compound  space group  functional  result  measured
PuNiIr intermetallic  Imma, No. 74  r2SCAN  magnitude of the Pu spin magnetic moment with spin-orbit coupling 4.54 μB; magnitude of the Ni spin magnetic moment with spin-orbit coupling 0.34 μB; magnitude of the Ir spin magnetic moment with spin-orbit coupling 0.28 μB; net spin magnetic moment including spin–orbit interaction 4.44 μB per formula unit  -
Ni(N₂H₄)₃(NO₃)₂  P-3c1, No. 165  r2SCAN+rVV10  ΔH_f -0.36 eV atom⁻¹  Ni(N2H4)3(NO3)2 (phase not stated): formation enthalpy -448.7 kJ/mol, or -0.1722 eV/atom (298 K)
Ca₄Ni₂Zn₃ intermetallic  C2/m, No. 12  r2SCAN  elastic tensor component C46 -10.7 GPa  -
Sc6As5Se  C2/m  r2SCAN  elastic tensor component C11 172 GPa; elastic tensor component C12 45.7 GPa; elastic tensor component C13 56.8 GPa; elastic tensor component C22 173 GPa; elastic tensor component C23 57.4 GPa; elastic tensor component C33 161 GPa  -